First-principles data

Within r2SCAN-D4//ωB97X-D3(BJ), the gas-phase dissociative ionization e⁻ + isoprene → CH3CCH2⁺ + C2H3 + 2 e⁻ (parent molecule: 2-methyl-1,3-butadiene) is found to have a thermodynamic threshold (T = 0 K) of 11.98 eV.
polar Pca2₁ Hf0.5Zr0.5O2 containing Sc on 12.5% of cation sites together with compensating O-site vacancies on 3.12% of O sites ((111) film, 0% biaxial strain, Hf14Zr14Sc4O62 SQS cell, single domain, axis 1 = long axis, axis 3 ∥ P (fluorite reference)) was studied in DFT (PBEsol) (remark: not checked against measurements), where its 31 component of the piezoelectric stress tensor e equals 0.71 C/m², its 32 component of the piezoelectric stress tensor e equals -1.24 C/m², its 15 component of the piezoelectric stress tensor e equals 0.08 C/m² and its 24 component of the piezoelectric stress tensor e equals 0.84 C/m².
HCOOH adsorbed on bare CoSi2(111), ending in a Si-Co-Si trilayer (coverage 0.91 per nm², reacted: split into OH (on Si) and CHO (on Co and Si), 1 C-O bond opened) was studied in rev-vdW-DF2 (remark: not checked against measurements; other products may be lower), where its energy of reactive adsorption from the gas phase, negative for exothermic adsorption equals -1.48 eV.
A C atom (bonded to O and Mo; one of 4 alike) of intact adsorbed Mo(CO)6 on bare, distorted (100) surface of cubic TaN (0.65 nm⁻² coverage) was studied in RPBE ΔSCF on r2SCAN+rVV10 geometries (remark: not checked against measurements; the thin slab distorts; the surface is metastable, as it has a lower form; the slab is probably too thin, so it may be 0.4 eV off), where its C 1s core-level shift (work function of the adsorbate-free surface added) with respect to C bound to O and Mo in gaseous molybdenum hexacarbonyl equals -3.88 eV.
Within r2SCAN+rVV10, RuCp2 adsorbed on fluorinated rutile TiO2(110), with 5.2 terminal F and 5.2 bridging F per nm² (intact molecule, surface coverage 0.87 nm^-2) (remark: not checked against measurements; the gap nearly closes, so it's sensitive to the cell and method; depends on the slab's thickness; the surface is metastable, as it has a lower form) is found to have a ΔE_ads (negative means binding) of -1.03 eV.
Within r2SCAN+rVV10, EtOH adsorbed on bare monoclinic WO3(001) (intact molecule, surface coverage 0.92 nm^-2) is found to have a ΔE_ads (negative means binding) of -1.46 eV.
Within PBEsol + Boltzmann transport with a constant mean free path, Pd5CdAs in P4/mmm (structure optimized with r2SCAN) (remark: not checked against measurements) is found to have a three-axis-averaged transverse orbital Δρ/ρ(0) at Bℓ = 100 T nm (ℓ the mean free path) of 1.5 %, a three-axis-averaged transverse orbital Δρ/ρ(0) at Bℓ = 1000 T nm (ℓ the mean free path) of 41 %, an orbital Δρ∥/ρ0 averaged over three axes at Bℓ = 100 T·nm of 0.64 % and an orbital Δρ∥/ρ0 averaged over three axes at Bℓ = 1000 T·nm of 14 %.
atomic Cl adsorbed on hydroxylated monoclinic HfO2(001) (bridging OH: 7.6 nm⁻²) (adsorbate density 0.95 nm^-2) was studied in r2SCAN+rVV10 (remark: not checked against measurements), where its ΔE_ads (negative means binding) equals -1.40 eV and its ΔE_ads relative to ½ Cl2(g) equals -0.10 eV.
wurtzite Zn0.67Mg0.33O with Ce on 4.17% of the cation sites and compensating vacancies on 4.17% of the cation sites (stress-free, one quasi-random Zn28Mg16Ce2O48 cell) was studied in DFT (LDA) (remark: not checked against measurements), where its kt² equals 8.8 %.
Within r2SCAN+rVV10, one K atom on defect-free freestanding single-layer 1T-ZrS2 (at the first-order saddle point of the penetration path) is found to have a distance from the sheet's mid-plane of 0.43 Å, a Bader partial charge of potassium of 0.74 e, a Hirshfeld spin moment of K of 0.00 μB, a net magnetic moment (spin) of 1 μB, a nearest-neighbor K–Zr distance of 2.73 Å and a nearest-neighbor K–S distance of 2.75 Å.
An O atom (bonded to 1 In and 3 Zn; 3.10 Å from the defect) at an O vacancy holding one H (charge +1; as H on metal; the missing O was bonded to 1 In and 3 Zn; nearest metals Zn at 1.9 Å, In at 1.9 Å, Zn at 2.1 Å, Zn at 2.6 Å and Zn at 3.3 Å) in amorphous In-Zn oxide (In:Zn = 1:1) was studied in LAK on r2SCAN geometries (remark: such values missed their lab check; a learned potential made the glass), where its ¹⁷O quadrupolar coupling constant C_Q equals -1.30 MHz.
Within ωB97X-D3(BJ), gaseous Pd(acac) (name: (acetylacetonato)palladium) is found to have a palladium–oxygen distance (centre to ligand) of 2.066 Å and an O–Pd–O valence angle of 97 °.
gas-phase FeBr(CO)3 fragmenting into Fe(CO)3 and atomic bromine was studied in PBE0-D3(BJ)//ωB97X-D3(BJ) (remark: not checked against measurements; a ground state's spin is unsure), where its bond dissociation energy D_0 equals 3.00 eV.
Within transition-state theory on optB88-vdW//r2SCAN+rVV10, the reaction Hf(NMe2)4 → Hf(NMe2)3* + NMe2* (Hf(NMe2)4 = tetrakis(dimethylamido)hafnium) at a full inhibitor layer of acetylacetone (enol) (bound by Hacac + OH* → C5H7O2* + H2O; 2.8 per nm²) on Cu2O(100) with 5.6 bridging OH/nm² (model of native copper oxide) (surface cell area 1.43 nm², p = 10 Pa) (remark: not checked against measurements; a higher saddle may lie on the way; an unconfirmed saddle; with estimated vibrations) is found to have a log10[k(250 °C)/s⁻¹] for the adsorbed precursor state reacting of -20.7.
An O atom (bonded to 2 In, 1 Ga and 1 Zn; 2.92 Å from the defect) at an O vacancy holding one H (charge +1; as H on metal; the missing O was bonded to 3 In and 1 Ga; nearest metals In at 2.2 Å, Ga at 2.3 Å, In at 2.3 Å, In at 2.7 Å and Ga at 3.6 Å) in amorphous InGaZnO4 (a-InGaZnO4) was studied in HSE06 on r2SCAN geometries (remark: such values missed their lab check; a learned potential made the glass), where its ¹⁷O quadrupolar coupling constant C_Q equals -3.65 MHz.
Within LAK + Boltzmann transport with a constant mean free path, Cs5Hg19 in I4/m (structure optimized with r2SCAN) (remark: the same calculation in r2SCAN missed its lab check) is found to have an apparent carrier density 1/(e·abs(⟨RH⟩)) at 295 K of 0.292 ×10²² cm⁻³ and a μH/λ at 295 K (mean free path λ in nm) of 4.90 cm2/V·s.
Within HSE06+D3(BJ)//r2SCAN+rVV10, Mn_6 cluster on the clean GaN(10-10) surface (prior to any reaction with the substrate) (remark: the same calculation in r2SCAN+rVV10 missed its lab check; a larger cell may hold a lower, longer shape; the flat form isn't level) is found to have an energy of the heaped or upright form less the flat-lying form of 0.36 eV.
aqueous-phase HF attack cleaving the Zr–N linkage of the Zr(OH)3-NHZr(OH)3 cluster representing an oxidized zirconium nitride surface (3 additional explicit H₂O, etchant at 1 mol L⁻¹, path starting with binding of the new group at the metal center) was studied in PBE0-D3(BJ)/SMD//B3LYP-D4 (remark: this method missed its lab check; includes the metal's uptake of water; the metal may hold too few waters; forms with a further bridge, which can be much lower, were left out), where its Gibbs free energy of association of the separated reactants into the reactant complex at 25 °C equals -122.1 kJ mol⁻¹, its Gibbs energy of activation Δ‡G for TS1 measured from the isolated reactants (formation of the Zr-F bond, 25 °C) equals -97.6 kJ mol⁻¹, its ΔG of the intermediate vs. separated reactants (bond intact, new ligand other than H2O on the metal, 25 °C) equals -151.5 kJ mol⁻¹ and its product-complex free energy at 25 °C, referenced to the free reactants equals -203.5 kJ mol⁻¹.
Within DFT (r2SCAN), Ga interstitial in hydrogenated amorphous silicon nitride (a-SiN:H, 20 at.% H) (q = +3, EF = Eg/2 above the VBM, average of the lowest-energy sites of all cells) (remark: not checked against measurements; the glass is a bond-switching model; the glass settled further in some cells; the guest binds to a flaw of the glass in some cells) is found to have a dissolution energy relative to bulk Ga of 4.95 eV and a solution energy relative to an isolated Ga atom of 2.11 eV.
the gas-phase reaction MgCp(OiPr) → MgCp + OiPr was studied in PBE0-D3(BJ), where its Mg-O bond distance to the departing ligand in the reactant complex equals 1.770 Å, its overall Wiberg-Mayer bond order between the leaving ligand and the rest of the complex equals 0.34, its k_rel (relaxed force constant) of the bond undergoing dissociation equals 291 N/m, its Bader charge of the leaving ligand in the reactant equals -0.89 e and its De to unrelaxed fragments equals 391 kJ mol⁻¹.
An As dopant on a Si site in β-Si3N4 (q = -1, As relaxed into a vacancy–As_i-like complex, phonon–electron scattering omitted, n_def = 1 × 10^20 cm^-3, directional avg.) was studied in PBEsol (partly with r2SCAN force constants) + T-matrix and Boltzmann transport (remark: the same calculation in r2SCAN missed its lab check on dopants that give free carriers; the defect's scattering is probably a little low; may not be converged in the phonon mesh; this method makes the pure crystal's conductivity far too high), where its κ_lat at 300 K with boundary scattering (L = 20 nm) equals 15.6 W/(m K), its κ_lat at 300 K with boundary scattering (L = 100 nm) equals 27.6 W/(m K) and its κ_lat at 300 K with boundary scattering (L = 1000 nm) equals 45.1 W/(m K).
The etch step (*Ge)2(*SiF)SiF → the surface without it + SiF2(g) (SiF2 leaving, with its neighbour's F; Ge in place of two of the site's Si neighbours) on Si(100)-(2×1) surface with every surface dimer terminated by one F per atom (cell area 1.18 nm²) was studied in HSE06-D3(BJ)//r2SCAN+rVV10 (remark: r2SCAN+rVV10 missed its lab check on barriers; for the first to leave a perfect terrace; the products lie above the transition state; the saddle covers only part of the step), where its energy barrier equals 4.00 eV and its effective barrier including desorption, defined as the largest rise from any state to a later state equals 4.61 eV.
The etch step (*O)3Si(OH) + HF(g) → (*O)2SiF(OH) + *OH (HF breaking the Si-O back bond) on amorphous SiO2 with 4.1 OH per nm² (at a site where one Si atom starts bonded to O at 1.59, O at 1.61, O at 1.64, O at 1.65 Å, 1.45 nm² cell) was studied in HSE06-D3(BJ)//r2SCAN+rVV10 (remark: r2SCAN+rVV10 missed its lab check on barriers; a higher saddle may lie on the way; one patch of a glass that a learned potential made; one site of one small amorphous model; the surface is metastable, as it has a lower form), where its activation barrier relative to the adsorbed state equals 1.48 eV, its relative energy of the transition state, with the separated reactants as zero equals 0.78 eV and its reverse barrier equals 0.83 eV.
an added nitrogen atom in amorphous Ti37Al27C36 (lowest-energy site, averaged over cells) was studied in DFT (r2SCAN) (remark: a learned potential made the glass), where its distance from N to the nearest host atom equals 1.93 Å and its coordination number of N equals 5.7.
Within harmonic transition-state theory on RPBE//rev-vdW-DF2, the elementary step CCHCCH2O* + O* → CCHCCHO* + OH* on Ru(10-11) is found to have a log10 of the forward rate constant in s⁻¹ at 200 °C, per site at unit coverages of -3.3, a log10 of the forward rate constant in s⁻¹ at 300 °C, per site at unit coverages of -0.4, a log10 of the forward rate constant in s⁻¹ at 400 °C, per site at unit coverages of 1.7 and a log10 kb (s⁻¹ per site, unit coverages) at 300 °C of -0.6.
Within DFT (r2SCAN), an O atom (bonded to 1 Ti at 1.94 Å and 2 Hf at 2.02 to 2.29 Å; 5.2 Å from the defect's centre; 2.0 Å into the monoclinic HfO2(010) from the electrode's outer plane) at an O vacancy (4.3 Å into the monoclinic HfO2(010) from the electrode's outer plane) in a stack of stack of HfO2 (monoclinic, (010) orientation) between TiN(001) electrodes with its oxygen content raised by 3.7 atoms/nm² (remark: one small model of the interface; includes a wider rearrangement of the stack) is found to have a ground-state net Bader charge on the oxygen atom of -1.28 e and a number of screening electrons drawn onto the core-hole atom in states within roughly 1 eV of the Fermi energy of 0.00.
gas-phase BHF2 fragmenting into BHF and atomic fluorine was studied in B2GP-PLYP-D3(BJ)//ωB97X-D3(BJ) (remark: not checked against measurements), where its bond dissociation energy D_0 equals 7.35 eV.
Al–N bond cleavage by aqueous HCl in [Al(OH)3–NH2]⁻ (a cluster model of AlN in alkaline solution) (pathway with the new ligand coordinating to the metal first, 3 additional explicit waters, preformed etchant complex at 1 mol/L) was studied in DLPNO-CCSD(T)/CBS//B3LYP-D4 plus ωB97M-V/SMD solvation (remark: this method missed its lab check; the change with temperature is unreliable; the metal has fewer neighbors than in many solids, so may react far more easily than its film; the metal may hold too few waters; ωB97M-V's barriers on metals are below measured ones), where its log10 of the per-bond transition state theory rate in s⁻¹ at 80 °C with 1 M preformed etchant complex equals 7.0.
the gas-phase dissociative electron attachment e⁻ + AlH(OMe)2 → Al(OMe)2⁻ + H was studied in CCSD(T)//ωB97X-D3(BJ) (remark: not checked against measurements), where its thermodynamic threshold (T = 0 K) equals 2.16 eV.
the gas-phase ion-pair formation e⁻ + AlCl3(NCMe) → AlCl2(NCMe)⁺ + Cl⁻ + e⁻ (NCMe: acetonitrile) was studied in PBE0-D3(BJ)//ωB97X-D3(BJ) (remark: not checked against measurements), where its thermodynamic threshold (T = 0 K) equals 7.43 eV.
Within PBEsol ΔSCF on r2SCAN+rVV10 geometries, a Zr atom (in C7H12NOZr; bonded to O, N and 5 C, and to 2 O of the surface) of the adsorbed product of the step O-Zr(C5H5)(NMe2)2* + H2O → O-Zr(C5H5)(NMe2)(OH)* + HNMe2 (earlier: ZrCp(NMe2)3 binds at O-H and loses NMe2 as HNMe2) on surface-hydroxylated m-ZrO2(-111) (4.5 OH_br/nm²) (0.75 nm⁻² coverage) (remark: its lab check passed, but had no case like this; the product may have lower forms; less sure for a transition metal in a compound) is found to have a binding energy offset of the zirconium 3d5/2 photoemission peak from the substrate's own peak of -0.17 eV.
A pair made of a F dopant on a C site and a N dopant on a C site in 4H-SiC (4H polytype, charge -1, spin 1/2, on the hexagonal site of C and the quasi-cubic site of C, about C1 symmetry, nucleus: F with 2 Si at 1.63 to 2.01 Å, part of the defect, 2.01 Å from the atom with the most spin) was studied in hybrid DFT (HSE06) (remark: in a test radical the isotropic part was over 25% off the all-electron value), where its a_iso(¹⁹F) equals 22.6 MHz and its b(¹⁹F) in A∥ = a + 2b equals 37.6 MHz.